Relaxed structures from a DFT study of these cases:
- Ru in place of one Ni atom 1.4 Å below the Al-terminated NiAl(100) surface
- Ru in place of one Ni atom 4.3 Å below the Al-terminated NiAl(100) surface

They can include metastable forms, forms that only their symmetry keeps from distorting, and reference structures, such as a clean host or a free molecule. Many lattices were held, and may come from another functional. Learned potentials proposed many of the starting structures, and made any amorphous part.

A slab (40 Al, 31 Ni and 1 Ru atoms), relaxed in rev-vdW-DF2 with the first 24 atoms held:
72
Lattice="8.1419 0 0 0 8.1419 0 0 0 25" pbc="T T F"
Al 2.035 0 5.5
Al 6.106 0 5.5
Al 0 2.035 5.5
Al 4.071 2.035 5.5
Al 2.035 4.071 5.5
Al 6.106 4.071 5.5
Al 0 6.106 5.5
Al 4.071 6.106 5.5
Ni 0 0 6.939
Ni 4.071 0 6.939
Ni 2.035 2.035 6.939
Ni 6.106 2.035 6.939
Ni 0 4.071 6.939
Ni 4.071 4.071 6.939
Ni 2.035 6.106 6.939
Ni 6.106 6.106 6.939
Al 2.035 0 8.379
Al 6.106 0 8.379
Al 0 2.035 8.379
Al 4.071 2.035 8.379
Al 2.035 4.071 8.379
Al 6.106 4.071 8.379
Al 0 6.106 8.379
Al 4.071 6.106 8.379
Ni 0 0 9.845
Ni 4.071 0 9.843
Ni 2.034 2.037 9.832
Ni 6.107 2.037 9.832
Ni 0 4.071 9.824
Ni 4.071 4.071 9.845
Ni 2.034 6.105 9.832
Ni 6.108 6.105 9.832
Al 2.031 0 11.257
Al 6.111 0 11.257
Al 0 2.041 11.261
Al 4.071 2.04 11.257
Al 2.029 4.071 11.261
Al 6.112 4.071 11.261
Al 0 6.101 11.261
Al 4.071 6.102 11.257
Ni 0 0 12.687
Ni 4.071 0 12.668
Ni 2.037 2.033 12.677
Ni 6.104 2.033 12.677
Ni 0 4.071 12.711
Ni 4.071 4.071 12.687
Ni 2.038 6.108 12.677
Ni 6.104 6.109 12.677
Al 2.045 -0.001 14.132
Al 6.098 0 14.132
Al 0 2.043 14.132
Al 4.071 2.026 14.132
Al 2.027 4.07 14.132
Al 6.115 4.071 14.132
Al 0 6.098 14.132
Al 4.071 6.115 14.132
Ni 0.001 -0.001 15.555
Ni 4.072 0 15.607
Ni 2.027 2.043 15.624
Ni 6.114 2.044 15.625
Ni 4.071 4.071 15.555
Ni 2.028 6.097 15.624
Ni 6.115 6.098 15.624
Ru 0 4.07 15.806
Al 6.085 0 16.993
Al 0 1.92 17.018
Al 4.07 2.014 16.993
Al 2.15 4.07 17.018
Al 5.992 4.071 17.018
Al 4.072 6.128 16.993
Al 0.001 6.22 17.018
Al 2.058 8.141 16.993

A slab (40 Al, 31 Ni and 1 Ru atoms), relaxed in rev-vdW-DF2 with the first 24 atoms held:
72
Lattice="8.1419 0 0 0 8.1419 0 0 0 25" pbc="T T F"
Al 2.035 0 5.5
Al 6.106 0 5.5
Al 0 2.035 5.5
Al 4.071 2.035 5.5
Al 2.035 4.071 5.5
Al 6.106 4.071 5.5
Al 0 6.106 5.5
Al 4.071 6.106 5.5
Ni 0 0 6.939
Ni 4.071 0 6.939
Ni 2.035 2.035 6.939
Ni 6.106 2.035 6.939
Ni 0 4.071 6.939
Ni 4.071 4.071 6.939
Ni 2.035 6.106 6.939
Ni 6.106 6.106 6.939
Al 2.035 0 8.379
Al 6.106 0 8.379
Al 0 2.035 8.379
Al 4.071 2.035 8.379
Al 2.035 4.071 8.379
Al 6.106 4.071 8.379
Al 0 6.106 8.379
Al 4.071 6.106 8.379
Ni 0 0 9.836
Ni 4.071 0 9.843
Ni 2.045 2.045 9.831
Ni 6.097 2.045 9.831
Ni 0 4.071 9.844
Ni 4.071 4.071 9.837
Ni 2.045 6.097 9.831
Ni 6.097 6.097 9.831
Al 2.057 0 11.251
Al 6.084 0 11.251
Al 4.071 2.04 11.275
Al 0 2.058 11.251
Al 2.04 4.071 11.275
Al 6.102 4.071 11.275
Al 0 6.084 11.251
Al 4.071 6.102 11.275
Ru 0 0 12.712
Ni 4.071 0 12.708
Ni 2.031 2.031 12.699
Ni 6.111 2.031 12.699
Ni 0 4.071 12.708
Ni 4.071 4.071 12.702
Ni 2.031 6.112 12.699
Ni 6.111 6.111 12.699
Al 2.06 0.001 14.182
Al 6.082 0 14.183
Al 4.071 2.043 14.162
Al 0.001 2.06 14.182
Al 2.044 4.072 14.161
Al 6.099 4.071 14.161
Al 0.001 6.082 14.182
Al 4.072 6.099 14.161
Ni -0.001 0 15.624
Ni 4.07 0 15.656
Ni 2.047 2.048 15.682
Ni 6.096 2.046 15.682
Ni 0.002 4.071 15.655
Ni 4.073 4.071 15.688
Ni 2.047 6.098 15.682
Ni 6.097 6.095 15.682
Al 2.022 0.002 17.031
Al 6.12 0 17.031
Al 0 2.023 17.031
Al 4.072 2.023 17.039
Al 2.024 4.073 17.039
Al 6.122 4.071 17.038
Al 0.001 6.121 17.031
Al 4.073 6.119 17.038
